## Mg10SeSTe8 (C222)
PBEsol results
lattice parameter a: 6.338 Å
lattice parameter b: 31.20 Å
unit cell dimension c: 6.338 Å
volumetric mass density: 3.644 g/cm3
⟨d_NN⟩: 2.700 Å

## ScHOSe (P21/m)
HSE06 results
calculated band gap: 2.34 eV

## GaAl3N4 (Pm-3m)
TASK results
strong-absorption edge at α = 10 × 10⁴ cm⁻¹: 7.017 eV
reflectance R at λ = 589 nm: 13.51 %
index of refraction at 589 nm: 2.162
extinction coefficient k at 589 nm: 0.000
index of refraction at 193 nm: 2.631
extinction coefficient k at 193 nm: 0.049

## USSe (Pnma), +1% uniaxial strain along [100]
HSE06 results
remark: doubtful
calculated band gap: 0.23 eV

## Pt4Ti3Mg (R-3m)
SevenNet-0 (machine-learned potential) results
C11: 206.8 GPa
C12: 151.9 GPa
C13: 135.5 GPa
C33: 215.9 GPa
C44: -15.67 GPa

## Sn2CdSe2Te (Fmmm)
BEEF-vdW results
remark: doubtful: it includes the strain energy of another functional's geometry
ΔE_f: -0.36 eV per atom

## Yb2PdPtSb2 (P-4m2)
HSE06 results
ΔE_f: -0.95 eV per atom

## Sn4Se3SC4N4F4 (Pm), +0.75% isotropic strain within the (001) plane
rev-vdW-DF2 results
volume: 20.5 Å³/atom

## Pd3Fe5Cr2 (P2/m), shear strain of +2.25% between the [001] and [010] directions
r2SCAN results
calculated band gap: 0.00 eV

## Cs2NaLaBr2Cl4 (P4/mmm), P4/mmm order with 33% unlike pairs
LDA results
remark: doubtful: it includes the strain energy of another functional's geometry
energy relative to the I4/mmm ordering: 45.80 meV per atom

## trifluoromethyl iodide (Cmc21), -0.75% isotropic strain within the (010) plane
SevenNet-0+D3(BJ) (machine-learned potential) results
strain energy: 0.101 meV per atom
mean biaxial stress (tension positive): -0.109 GPa

## NiCo3Fe (Pmm2)
PBEsol results
remark: not the ground state
volume: 10.4 Å³/atom